compound  space group  method  density of states within about 0.2 eV of the Fermi energy [states/eV per atom]
Al3 In1 Se2 Te4  Imm2, orthorhombic  GGA-PBEsol  0.419